HSE06 predicts that hexagonal K2SiF6 has an electronic permittivity of 1.88, a refractive index of 1.37, a birefringence of 0.007, a reflectance below the gap of 0.025 and an electronic polarisability of 6.74 Å³ per formula unit. In experiments on K2SiF6 (I1_1 type, Fm-3m), the refractive index is 1.3391 (at 589 nm).

r2SCAN+rVV10 gives SnSc2K2S6 (C2/m) a vibrational free energy (50 K) of 37 meV/atom, a vibrational free energy (100 K) of 34 meV/atom, a vibrational free energy (200 K) of 18 meV/atom, a vibrational free energy (298 K) of -8 meV/atom, a vibrational free energy (600 K) of -130 meV/atom and a vibrational free energy (1000 K) of -351 meV/atom.

r2SCAN+rVV10 predicts that BiSr3N (P63/mmc) (T = 300 K) has a median speed (heat carriers along the best direction) of 2.4 km/s and a median lifetime (heat carriers along the best direction) of 5.2 ps.

HSE06 gives SrCrF4 (I4/mcm) an electronic permittivity of 2.24, a refractive index of 1.50, a birefringence of 0.005, a reflectance below the gap of 0.040 and an electronic polarisability of 6.15 Å³ per formula unit.

r2SCAN+rVV10 and r2SCAN gives C12H12Br2CdN2O2 (P-1) an electron Frohlich coupling of 3.60, an electron polaron binding of 83 meV, an electron polaron mass of 4.8 m_e, a hole Frohlich coupling of 5.24, a hole polaron binding of 124 meV and a mean longitudinal polar phonon of 22 meV.

r²SCAN gives the C 1s core level of AlTi3C2 (P63/mmc) (reference: graphite, in space group 194) a binding energy from the Fermi level of 281.57 eV, a binding energy shift of -2.83 eV, an initial state part of the shift of -1.61 eV and a screening part of the shift of -1.23 eV.

r2SCAN+rVV10 predicts that CaSb2F12 (P-1) has a highest phonon frequency of 721 cm-1, a highest longitudinal phonon frequency at gamma of 721 cm-1, a mean phonon frequency of 303 cm-1, a Debye temperature of the mean phonon frequency of 581 K, a widest phonon gap of 139 cm-1 and a zero point energy of 56.3 meV/atom.

r²SCAN gives Li2C2 (Immm) a mean longitudinal polar phonon of 66 meV.